DFT results

HSE06 + a hydrogenic model with r2SCAN's band mass run on 3C-SiC in F-43m, Bi_{C} (remark: spin-orbit coupling matters here, and is left out; this method missed its lab check) finished: charge-state transition level (0/+1) referenced to the VBM = 2.19 eV, charge-state transition level (0/+1) under the CBM = 0.04 eV